Calculated properties

Calculations on a surface O atom (bonded to 2 Hf, and to C of the adsorbate; 0.1 Å below the adsorbate-free surface's top heavy atom) beside intact adsorbed hexafluoroacetylacetone (enol) on fluorinated (001) surface of monoclinic HfO2 with a bridging F coverage of 7.6 nm⁻² (adsorbed at a surface density of 0.95 × 10¹⁴ per cm²) with r2SCAN on r2SCAN+rVV10 geometries (remark: one of several forms of this termination; the surface is metastable, as it has a lower form; at best metastable, as a reacted form is lower) yield a ground-state Bader charge of O of -1.20 e and a net Bader charge of the core-ionized oxygen atom, core-hole charge included of -0.72 e.